Calculated properties

TiOsP (P-62m) by r2SCAN => CIELAB lightness L* 77, CIE a* 0.00, b* -1, CIELAB chroma 1
monoclinic Al8LaPd2 (C2/m, No. 12) by r2SCAN => CIELAB lightness L* 81, CIE a* 2, b* 0.00, CIELAB chroma 2
tetragonal AgCu2La3 (P4/mmm, No. 123) by r2SCAN => CIELAB lightness L* 76, CIE a* -1, b* -1, CIELAB chroma 2
LaRhAuGe2 (P4/nmm) by r2SCAN => CIELAB lightness L* 73, CIE a* 3, b* 3, CIELAB chroma 4
SrPd2Ge2 (P4/nmm) by r2SCAN => CIELAB lightness L* 85, CIE a* -3, b* 16, CIELAB chroma 16
rhombohedral Ba3InPt8 (R3m, No. 160) by r2SCAN => CIELAB lightness L* 79, CIE a* 0.00, b* 5, CIELAB chroma 5
tetragonal MgPd2Y3 (P4/mmm, No. 123) by r2SCAN => CIELAB lightness L* 76, CIE a* 0.00, b* 8, CIELAB chroma 8
tetragonal Hf2NbRh (P4/mmm, No. 123) by r2SCAN => CIELAB lightness L* 80, CIE a* 1, b* 11, CIELAB chroma 11
orthorhombic Bi2Ca3InN (Immm, No. 71) by r2SCAN+rVV10 => CIELAB lightness L* 69, CIE a* -1, b* -10, CIELAB chroma 10
YTiC2 (P63/mmc) by r2SCAN => CIELAB lightness L* 62, CIE a* 4, b* 5, CIELAB chroma 7
orthorhombic Ba3Pb5 (Cmcm, No. 63) by r2SCAN => CIELAB lightness L* 79, CIE a* 0.00, b* 1, CIELAB chroma 1
orthorhombic AgAu3Sn2 (Cmcm, No. 63) by r2SCAN => CIELAB lightness L* 87, CIE a* -1, b* 0.00, CIELAB chroma 1
trigonal Ca2In6Mg (P-3m1, No. 164) by r2SCAN => CIELAB lightness L* 87, CIE a* 2, b* 0.00, CIELAB chroma 2
tetragonal NiPaRh2 (P4/mmm, No. 123) by r2SCAN => CIELAB lightness L* 74, CIE a* 0.00, b* -2, CIELAB chroma 2
monoclinic Ga2LaMg3 (C2/m, No. 12) by r2SCAN => CIELAB lightness L* 82, CIE a* 0.00, b* 0.00, CIELAB chroma 0.00
orthorhombic Cu2IrY6 (Immm, No. 71) by r2SCAN => CIELAB lightness L* 80, CIE a* -1, b* 5, CIELAB chroma 5
Co4RhPd (F-43m) by r2SCAN => CIELAB lightness L* 81, CIE a* 0.00, b* 0.00, CIELAB chroma 0.00
cubic InRh4S8 (F-43m, No. 216) by r2SCAN => CIELAB lightness L* 69, CIE a* -4, b* -1, CIELAB chroma 4
orthorhombic Ge4HfZr (Amm2, No. 38) by r2SCAN => CIELAB lightness L* 80, CIE a* 1, b* 2, CIELAB chroma 2
tetragonal Cu2Y3 (P4/mbm, No. 127) by r2SCAN => CIELAB lightness L* 77, CIE a* 7, b* 10, CIELAB chroma 13
tetragonal AlFe4Ti5 (P4/mmm, No. 123) by r2SCAN => CIELAB lightness L* 77, CIE a* 1, b* 2, CIELAB chroma 3
orthorhombic Ni2Si (Cmcm, No. 63) by r2SCAN => CIELAB lightness L* 79, CIE a* 2, b* 9, CIELAB chroma 9
hexagonal BiIrY (P-62m, No. 189) by r2SCAN => CIELAB lightness L* 70, CIE a* 4, b* -8, CIELAB chroma 8
tetragonal CaIr4Sn6 (I-42m, No. 121) by r2SCAN => CIELAB lightness L* 74, CIE a* -5, b* -1, CIELAB chroma 5